compound	case	method	remark	initial-state O 1s binding-energy shift (relative to its element's mean in the defect-free film) [eV]	initial-state O 1s binding-energy shift (relative to the same atom without the defect) [eV]
amorphous In-Zn mixed oxide with a molar In-to-Zn ratio of 2:1	O atom (bonded to 3 In and 1 Zn; 3.20 Å from the defect) at an O vacancy holding two H (charge 0; as two H on metals; the missing O was bonded to 2 In and 2 Zn; nearest metals Zn at 2.1 Å, In at 2.3 Å, In at 2.5 Å, In at 3.0 Å and Zn at 3.3 Å)	DFT-r2SCAN	not checked against measurements; a learned potential made the glass; includes a lasting rearrangement of the glass; with the core hole its sign may differ	-0.06	-0.10
amorphous multicomponent oxide with In, Ga and Zn cations in a mole ratio of 1:2:1	O atom (bonded to 1 Ga and 3 Zn; 2.82 Å from the defect) at interstitial H (charge +1; as a hydroxyl; nearest metals In at 2.6 Å, Zn at 2.7 Å, In at 2.8 Å, Zn at 2.9 Å and In at 3.0 Å)	DFT-r2SCAN	not checked against measurements; a learned potential made the glass; without the cell's charged background, about 0.2 eV higher per unit of positive charge; with the core hole its sign may differ	0.36	0.04
reduced-density amorphous InGaZnO4 (ρ = 5.53 g cm⁻³)	O atom (bonded to 2 In and 1 Zn; 3.21 Å from the defect) at an O vacancy with one H 2.2 Å away (charge -1; as H on metal; the missing O was bonded to 2 In and 1 Ga; the metals nearest to the vacant site are In at 1.4 Å, In at 1.9 Å, Ga at 2.9 Å, Zn at 3.0 Å and Ga at 3.1 Å)	DFT-r2SCAN	not checked against measurements; a learned potential made the glass; it may ionize in a larger cell; metals trap two of the electrons, and in HSE06 such forms are almost never as stable as charge +1; without the cell's charged background, about 0.2 eV higher per unit of positive charge; with the core hole its sign may differ	-0.54	-0.05
amorphous In-Ga mixed oxide with a molar In-to-Ga ratio of 3:1	O atom (neighbours In at 2.06 Å (which has 5 O), In at 2.14 Å (5 O), In at 2.36 Å (6 O), In at 2.42 Å (6 O); 3.62 Å from the defect) at an O vacancy (charge +2; the missing O was bonded to 4 In; nearest metals In at 2.1 Å, In at 2.2 Å, In at 2.4 Å, In at 2.6 Å and In at 3.5 Å)	DFT-r2SCAN	not checked against measurements; a learned potential made the glass; the structure isn't a minimum in HSE06; without the cell's charged background, about 0.2 eV higher per unit of positive charge; with the core hole its sign may differ	0.40	0.50
amorphous multicomponent oxide with In, Ga and Zn cations in a mole ratio of 3:2:1	O atom (bonded to 1 In and 2 Ga; 3.41 Å from the defect) at interstitial H (charge +1; as a hydroxyl; nearest metals Ga at 2.4 Å, In at 2.5 Å, In at 2.8 Å, In at 2.9 Å and In at 3.0 Å)	DFT-r2SCAN	not checked against measurements; a learned potential made the glass; without the cell's charged background, about 0.2 eV higher per unit of positive charge; with the core hole its sign may differ	0.31	0.14
amorphous multicomponent oxide with In, Ga and Zn cations in a mole ratio of 1:1:2	O atom (bonded to 2 Ga and 2 Zn; 3.46 Å from the defect) at interstitial H (charge +1; as a hydroxyl; nearest metals Ga at 2.5 Å, Zn at 2.6 Å, Ga at 2.7 Å, In at 2.7 Å and In at 2.8 Å)	DFT-r2SCAN	not checked against measurements; a learned potential made the glass; includes a lasting rearrangement of the glass; without the cell's charged background, about 0.2 eV higher per unit of positive charge; with the core hole its sign may differ	1.04	0.74
amorphous multicomponent oxide with In, Ga and Zn cations in a mole ratio of 5:1:6	O atom (bonded to 1 In, 1 Ga and 1 Zn; 3.70 Å from the defect) at interstitial H (charge -1; as a hydroxyl; nearest metals Zn at 2.3 Å, Zn at 2.4 Å, Zn at 2.5 Å, In at 2.9 Å and Zn at 2.9 Å)	DFT-r2SCAN	not checked against measurements; a learned potential made the glass; it may ionize in a larger cell; metals trap two of the electrons, and in HSE06 such forms are almost never as stable as charge +1; includes a lasting rearrangement of the glass; without the cell's charged background, about 0.2 eV higher per unit of positive charge; with the core hole its sign may differ	0.33	-0.11
amorphous multicomponent oxide with In, Ga and Zn cations in a mole ratio of 2:1:3	O atom (bonded to 2 In, 1 Ga and 1 Zn; 3.82 Å from the defect) at interstitial H (charge +1; as a hydroxyl; nearest metals Zn at 2.4 Å, In at 2.5 Å, Zn at 2.7 Å, In at 2.7 Å and Ga at 3.0 Å)	DFT-r2SCAN	not checked against measurements; a learned potential made the glass; includes a lasting rearrangement of the glass; without the cell's charged background, about 0.2 eV higher per unit of positive charge; with the core hole its sign may differ	-0.15	0.35
amorphous Ga-Zn mixed oxide with a molar Ga-to-Zn ratio of 1:2	O atom (bonded to 1 Ga and 3 Zn; 3.28 Å from the defect) at an O vacancy (charge +2; the missing O was bonded to 1 Ga and 3 Zn; nearest metals Ga at 2.1 Å, Zn at 2.3 Å, Zn at 2.4 Å, Zn at 2.5 Å and Zn at 3.2 Å)	DFT-r2SCAN	not checked against measurements; a learned potential made the glass; without the cell's charged background, about 0.2 eV higher per unit of positive charge; with the core hole its sign may differ	0.42	0.17
amorphous multicomponent oxide with In, Ga and Zn cations in a mole ratio of 2:3:1	O atom (bonded to 2 In and 2 Ga; 3.27 Å from the defect) at an O vacancy (charge +2; the missing O was bonded to 1 In and 2 Ga; nearest metals Ga at 2.3 Å, Ga at 2.4 Å, In at 2.6 Å, Zn at 2.8 Å and Ga at 3.1 Å)	DFT-r2SCAN	not checked against measurements; a learned potential made the glass; includes a lasting rearrangement of the glass; without the cell's charged background, about 0.2 eV higher per unit of positive charge; with the core hole its sign may differ	0.14	0.06
amorphous Ga-Zn oxide (Ga:Zn = 2:1)	O atom (bonded to 2 Ga and 1 Zn; 2.59 Å from the defect) at interstitial H (charge -1; as H on metal; nearest metals Ga at 1.6 Å, Zn at 2.1 Å, Ga at 2.3 Å, Ga at 2.9 Å and Ga at 3.1 Å)	DFT-r2SCAN	not checked against measurements; a learned potential made the glass; usually not the lowest form at this charge; includes a lasting rearrangement of the glass; without the cell's charged background, about 0.2 eV higher per unit of positive charge; with the core hole its sign may differ	-0.65	-0.57
amorphous In-Zn mixed oxide with a molar In-to-Zn ratio of 1:3	O atom (bonded to 4 Zn; to 3 Zn without the defect; 3.25 Å from the defect) at an O vacancy holding two H (charge +2; as one H on metal and a hydroxyl; the missing O was bonded to 4 Zn; nearest metals Zn at 1.9 Å, Zn at 1.9 Å, Zn at 2.1 Å, Zn at 3.2 Å and Zn at 3.4 Å)	DFT-r2SCAN	not checked against measurements; a learned potential made the glass; without the cell's charged background, about 0.2 eV higher per unit of positive charge; with the core hole its sign may differ	-0.16	0.67